We ran r²SCAN ΔSCF on interstitial hydrogen in tetragonal SnO (charge +1, atom: O with 1 H at 0.99 Å and 3 Sn at 2.24 to 2.34 Å, 1.0 Å from the defect) (remark: such values missed their lab check) and found that its binding-energy shift of the O 1s photoemission peak from its position in the defect-free material is 1.58 eV, its O 1s initial-state CLS vs. defect-free bulk is 0.98 eV and its ΔE<sub>B</sub>(O 1s) due to final-state effects (vs. the pristine host) is 0.60 eV. When the mean line of the regular O atoms inside the amorphous SiO2 on the channel's lower face in a stack of HfO<sub>2</sub>/SiO<sub>2</sub>/Si(001) stack with La doping in the dielectric is calculated with r²SCAN ΔSCF on HSE06 geometries (remark: one small model of the interface; includes this model's interface dipole), the shift in oxygen 1s binding energy from the average for atoms inside the amorphous SiO<sub>2</sub> layer atop the channel is -0.22 eV. We ran r²SCAN ΔSCF on an O atom (neighbours Ga at 1.87 Å (which has 4 O), Zn at 1.95 Å (3 O), Zn at 2.05 Å (4 O), In at 2.38 Å (6 O); 3.64 Å from the defect) at an O vacancy holding one H (charge -1; as H on metal; the missing O was bonded to 1 Ga and 2 Zn; nearest metals Ga at 1.8 Å, Zn at 2.1 Å, Zn at 2.6 Å, In at 2.9 Å and Ga at 3.1 Å) in InGaZnO<sub>4</sub> in a low-density amorphous state at 5.53 g/cm³ (remark: not checked against measurements; a learned potential made the glass; the structure isn't a minimum in HSE06; it may ionize in a larger cell; metals trap two of the electrons, and in HSE06 such forms are almost never as stable as charge +1; includes a lasting rearrangement of the glass; without the cell's charged background, about 0.2 eV higher per unit of positive charge) and found that its O 1s core-level binding energy shift relative to the O average in the defect-free film is 0.43 eV. When an O atom (neighbours Ga at 1.84 Å (which has 4 O), Ga at 1.90 Å (5 O), In at 2.34 Å (6 O)) in amorphous indium gallium zinc oxide with an atomic ratio of In:Ga:Zn = 2:2:1 (quenched sample no. 1, free of defects) is calculated with r²SCAN ΔSCF (remark: not checked against measurements; a learned potential made the glass), the O 1s core-level binding energy shift relative to the O average in the defect-free film is 0.44 eV. We ran r²SCAN ΔSCF on r²SCAN+rVV10 geometries on an O atom (in H2HfO2; bonded to H and Hf; one of 2 alike) of the adsorbed product of the step O-H* + O-Hf(OH)3* → (O)2Hf(OH)2* + H2O (earlier: HfCl4 binds at O-H and loses Cl as HCl, then H2O replaces the grafted group's Cl with OH, releasing HCl (three times)) on hydroxylated α-Al2O3(0001), with 15.3 bridging OH per nm² (coverage 0.73 per nm²) (remark: not checked against measurements; the product may have lower forms) and found that its O 1s XPS peak shift in binding energy, referenced to O with 2 bonded H neighbours in H<sub>2</sub>O vapour is -4.48 eV, its initial-state term of ΔE<sub>B</sub>(O 1s) relative to O attached to 2 H in H<sub>2</sub>O gas is -1.87 eV and its electronic relaxation part of the oxygen 1s XPS shift, referenced to O attached to 2 H in H<sub>2</sub>O vapour is -2.61 eV. We ran PBEsol ΔSCF on HSE06 geometries on an O atom (bonded to 2 Si at 1.62 to 1.64 Å with an angle of 136°; 2.9 Å from the defect's centre; 6.3 Å into the amorphous SiO2 from the interface) at an O vacancy with added NH (charge 0; 6.3 Å into the amorphous SiO2 from the interface) in a stack of a-SiO<sub>2</sub> on a-InGaZnO<sub>4</sub> (model 2) (remark: atoms' shifts narrowly missed their lab check; one small model of the interface; includes this model's interface dipole) and found that its O 1s chemical shift from the average binding energy in the bulk-like region of the amorphous InGaZnO<sub>4</sub> in the absence of the defect is 1.72 eV, its initial-state part of ΔE<sub>B</sub>(O 1s) w.r.t. the mean E<sub>B</sub> of interior sites in amorphous InGaZnO<sub>4</sub> with the defect absent is -0.05 eV and its final-state contribution to the O 1s core-level shift relative to the mean line inside defect-free amorphous InGaZnO<sub>4</sub> is 1.77 eV. When an O atom (in C2H5O; bonded to C, and to Al of the surface) of reacted EtOH (split into C2H5O (on Al) and H (on N)) on bare AlN(10-10) (coverage 1.08 per nm²) is calculated with PBEsol ΔSCF on r²SCAN+rVV10 geometries (remark: not checked against measurements; other products may be lower), the core-level O 1s binding-energy shift (relative to O bonded to H and C in gaseous EtOH) is -3.13 eV. We ran HSE06 ΔSCF on r²SCAN geometries on an O atom (neighbours Ga at 1.86 Å (which has 4 O), Ga at 1.91 Å (4 O), Zn at 2.05 Å (4 O), Zn at 2.05 Å (4 O); 3.43 Å from the defect) at an O vacancy (charge +2; the missing O was bonded to 1 Ga and 2 Zn; nearest metals Zn at 2.5 Å, Zn at 2.5 Å, Ga at 2.9 Å, Ga at 3.1 Å and Ga at 3.4 Å) in a-GaZnO (Ga:Zn = 1:2) (remark: not checked against measurements; a learned potential made the glass; includes a lasting rearrangement of the glass; without the cell's charged background, about 0.2 eV higher per unit of positive charge) and found that its O 1s core-level binding energy shift relative to the O average in the defect-free film is 0.74 eV.